Formula, Space group, System, Theory, Remark, ΔE_sub [eV]
rhombohedral GeS4Sb2, #160, "Ti-on-Sb substitution (Ti_Sb) (site 1 of 2), substitution level 1/8", r2SCAN+rVV10, doubtful: it includes the strain energy of another functional's geometry, -3.01
TiZrNTe2, -, "Sb substituting for Zr in a sheet, 1 in 7", r2SCAN+D3(BJ), doubtful: it includes the strain energy of another functional's geometry, 5.11
ZrNbF6, Fm-3m, "Sc substituting for Zr, 1 in 4", DFT-r2SCAN, -, -2.25
trigonal AsGaInP, #156, "Si-on-Ga substitution (Si_Ga) (next to 4 As), substitution level 1/9", MACE-MPA-0 (machine-learned potential), -, 0.85
rhombohedral As2Ga4PSb, #160, "Te-on-Sb substitution (Te_Sb), substitution level 1/4", MACE-MPA-0 (machine-learned potential), -, -0.38
rhombohedral AlGa5N6, #146, "P-on-N substitution (P_N) (site 2 of 4), substitution level 1/24", DFT-r2SCAN, -, 2.46
hexagonal MoSeTe, #187, "Sb-on-Te substitution (Sb_Te), substitution level 1/8", rev-vdW-DF2, -, 0.99
4H-CSi, -, "Al-on-Si substitution (Al_Si) (site 2 of 2), substitution level 1/16", PET-OMat-S (machine-learned potential), -, 1.44